Computed values

| Compound | System | Functional | Remark | Energy change on ligand uptake [eV] |
|---|---|---|---|---|
| a-AlF3 | reaction Al(C2H5)* + F* + Zn(C2H5)2(g) → Al(C2H5)2* + ZnF(C2H5)(g) at a top Al atom (originally bonded to 5 F), 1.39 nm² supercell | RPBE//r²SCAN+rVV10 | not checked against measurements; a state may be metastable; one site of one small amorphous model | 1.83 |
| amorphous HfO2 surface with an F coverage of 6.7 nm⁻² | reaction HfH2* + F* + SiH4(g) → HfH3* + SiH3F(g) at a top Hf atom (originally bonded to 5 F and 1 O), 1.19 nm² supercell | r²SCAN+rVV10 | not checked against measurements; one patch of a glass that a learned potential made; the surface is metastable, as it has a lower form | 0.99 |
| unmodified α-Al2O3(0001) surface | reaction AlCl3* + NH3(g) → AlCl3(NH3)* at a top Al atom (originally bonded to 3 O), 1.37 nm² supercell | RPBE//r²SCAN+rVV10 | not checked against measurements; a state may be metastable | 1.35 |